* CdHg₂La (Fm3̄m, #225): r2SCAN (remark: doubtful) density of electronic states g(E) within roughly 0.2 eV on either side of the Fermi level 0.377 states/eV per atom, mean carrier speed at the Fermi energy 9.657 10⁵ m/s
* Li₂S₂SiTe₂Zn (C2, #5): r2SCAN calculated min. direct gap 2.181 eV
* O₆V₂W (C2, #5): HSE06 (remark: not the ground state; doubtful: it includes the strain energy of another functional's geometry) heat of formation -2.29 eV per atom
* LuGaO3 (Pm-3m): PBEsol (remark: without LO-TO splitting) ω_max(Γ) 758 cm-1
* CSn₄ (I4₁/amd, #141): r2SCAN heat of formation 0.65 eV per atom
* BaEr₂MnO₅ (Immm, #71): rigid-ion Morse (force field) shear modulus (VRH average) 63.06 GPa, isotropic Young's modulus in the Voigt–Reuss–Hill (VRH) scheme 161.1 GPa, Poisson's ratio (Hill) 0.278, longitudinal acoustic velocity (polycrystalline average) 5.106 km s⁻¹, transverse wave speed c_T in a polycrystalline solid 2.833 km s⁻¹, Θ_D (elastic) 387.5 K
* Ca₂Cl₃Cs₂FH₂ (Cmcm, #63): HSE06 ρ_calc 3.029 g cm⁻³, average distance from each atom to its closest neighbor 2.663 Å, unit-cell edge length a 11.10 Å, lattice parameter b 10.43 Å, cell parameter along the c axis 8.970 Å
* HfCr2TiN2 (Pm), +0.75% shear strain between [100] and [010]: r2SCAN calculated bandgap 0.00 eV
* Ba₃HfMn₂O₉ (P3m1, #156): PBEsol (remark: doubtful) conduction-band effective mass 0.59 m_e
* LaNi₄Si (Cmmm, #65): LDA density of electronic states g(E) within roughly 0.2 eV on either side of the Fermi level 0.616 states/eV per atom
* BaHgSn (P63/mmc): PBEsol+D3(BJ) (remark: doubtful) density of electronic states g(E) within roughly 0.2 eV on either side of the Fermi level 0.196 states/eV per atom
* CuF₂O₃W (P2₁/m, #11): HSE06 calculated bandgap 4.22 eV